{"formula": "bare anatase TiO2(001)", "case": "recoil ejection of O from the surface, kick along the outward normal to the O atom, which has 2 O-Ti bonds to the surface and lies 0.01 Å below the highest atom, 1.28 nm² cell at 0 K", "xc": "r²SCAN", "mean length of its O-Ti bonds to the surface (before the kick) [Å]": 1.96, "Bader charge of the kicked O (before the kick) [e]": -1.08, "mean Bader charge of the Ti bonded to it (before the kick) [e]": 2.22}